Simulation summary

[r2SCAN+rVV10] slab model of the tetragonal Hf0.5Zr0.5O2 (110) surface (P42/nmc, free-standing, 6 cation layers), 1 HF adsorbed on each side of the slab per 26 Å² cell, Hf and Zr on alternating planes, indexed to a 3.6 × 3.6 × 5.2 Å bulk cell (remark: not checked against measurements; it may have no barrier to the lower form; only metastable): bulk-referenced out-of-plane strain between cation planes 1 and 2 (labeled from the surface, two-face average) = 2.8 %, bulk-referenced out-of-plane strain between cation planes 2 and 3 (labeled from the surface, two-face average) = -0.3 %, bulk-referenced out-of-plane strain between cation planes 3 and 4 (labeled from the surface, two-face average) = 0.5 %
[ωB97M-V//ωB97X-D3(BJ)] gaseous WCpH, name: (cyclopentadienyl)hydridotungsten: tungsten 5d content of the orbital containing the added electron in the relaxed negative ion = 56 %, tungsten 6s content of the orbital containing the added electron in the relaxed negative ion = 35 %, weight of the relaxed anion's excess-electron orbital outside the span of the occupied free-atom shells = 5 %, RMS radius of the excess-electron orbital in the relaxed anion = 1.9 Å
[r2SCAN+rVV10] ZnF2(110) with a single ZnF2 unit added, reaction ZnCl* + F* + SiCl4(g) → ZnCl2* + SiFCl3(g) at the added Zn atom (originally bonded to 5 F), 1.65 nm² supercell (remark: not checked against measurements): ligand uptake energy (negative = exothermic) = -0.86 eV
[a collision-limit estimate on ωB97M(2)//PBE0-D3(BJ)] the gas-phase reaction ReCp(CO)2(py) → ReCp(CO)2 + pyridine, py: pyridine (remark: not checked against measurements): common logarithm of an upper bound on the high-pressure-limit rate constant in s⁻¹ at 200 °C = -3.3, common logarithm of an upper bound on the high-pressure-limit rate constant in s⁻¹ at 300 °C = 0.6, common logarithm of an upper bound on the high-pressure-limit rate constant in s⁻¹ at 400 °C = 3.3
[LC-ωPBE-D3(BJ)/SMD//B3LYP-D4] aqueous wet-etch step in which water, with help from NH3, breaks the Si-F bond of the fluorinated SiO2 model cluster Si(OSiH3)3-F, 3 extra explicit H2O, [etchant] = 1 M, associative pathway (remark: this method missed its lab check; in ωB97M-V/SMD it lies below a neighboring minimum, so is no barrier from that side): TS2 free energy referenced to the free reactants (H-transfer step, T = 25 °C) = 22.8 kJ/mol
[r2SCAN+rVV10//rev-vdW-DF2] *Rh(CH2CHCHCH2) → *Rh + *CH2CHCHCH2 on Rh(111) (remark: this method puts whole depositions too far uphill; the slab's lower magnetic state isn't used): energy change of the surface reaction, each species adsorbed on its own = 0.11 eV
[r2SCAN+rVV10] AlN(10-10), with one NH2 on each top Al and one H on each top N, after adsorbing 6.5 HCl per nm², 0.93 nm² supercell: mean QTAIM (Bader) atomic charge in the starting surface, surface Al subsequently bonded to 1 added Cl = 2.51 e, post-modification mean Bader charge of surface Al bound to 1 added Cl = 2.49 e, dbb(Al–N), mean over intact back bonds, before modification, surface Al bonded to 1 added Cl = 1.898 Å, mean Al–N back-bond length after modification, intact back bonds of surface Al bonded to 1 added Cl = 1.881 Å
[rev-vdW-DF2 on r2SCAN+rVV10 geometries] amorphous SiO_x (x = 1.75) in a supercell of composition Si40O70, reaction Si-Si + HF → Si-F + H-Si of one molecule with one Si-Si bond, at one representative 2.38 Å bond, attacked Si coordinated to 3 O and 1 Si, leaving Si coordinated to 3 O and 1 Si at 109°, 110° and 117° to that bond (remark: the same calculation in r2SCAN+rVV10 missed its lab check on reaction energies; the glass is a bond-switching model): ΔE_rxn (vs. free molecule + empty glass, negative = favourable) = -0.88 eV